A nickel interstitial defect (Ni_i) in MgAl2O4 spinel was studied in DD-RSH-CAM (remark: a lower state may be missing; a charge may not be stable; this method missed its lab check), where its lowest stable charge equals -2 e.